crystal	space group	case	theory	result
Cs₂Y₂Ti₃O₁₀	No. 14	-	r²SCAN+U+rVV10	theoretical band gap 2.70 eV
Na₇O₂(PO₄)	No. 9	(010) face	PBEsol	surface energy 0.59 J/m2
MnFeNiSi	No. 216	-	r2SCAN	density 7.36 g/cm³; energy above competing phases 44 meV/atom; cohesive energy 4.66 eV/atom; states at Fermi level 0.30 per eV per atom
ZrZn₃	No. 221	-	r2SCAN	shear modulus 44.2 GPa; Young's modulus 117 GPa